Computed values

At the r²SCAN level, the 36 In atoms in amorphous In-Ga-Zn oxide (In:Ga:Zn = 3:1:2) (defect-free, quenched sample 7) (remark: not checked against measurements; a learned potential made the glass) shows an rms deviation of per-atom initial-state In 1s shifts from their mean of 0.25 eV, a lowest In 1s binding energy relative to the mean over In atoms (initial state) of -0.58 eV and a largest upward shift of the In 1s core-level binding energy from its site-averaged value (initial-state model) of 0.66 eV.
At the r²SCAN level, the 24 In atoms in glassy InGaZnO4 (non-defective cell, melt-quench realization 8) (remark: not checked against measurements; a learned potential made the glass) shows an rms deviation of per-atom initial-state In 1s shifts from their mean of 0.25 eV, a lowest In 1s binding energy relative to the mean over In atoms (initial state) of -0.56 eV and a largest upward shift of the In 1s core-level binding energy from its site-averaged value (initial-state model) of 0.41 eV.
At the r²SCAN level, the 40 In atoms in a-In–Ga–Zn–O with cation ratio In:Ga:Zn = 5:1:3 (non-defective cell, melt-quench realization 3) (remark: not checked against measurements; a learned potential made the glass) shows an rms deviation of per-atom initial-state In 1s shifts from their mean of 0.21 eV, a lowest In 1s binding energy relative to the mean over In atoms (initial state) of -0.52 eV and a largest upward shift of the In 1s core-level binding energy from its site-averaged value (initial-state model) of 0.34 eV.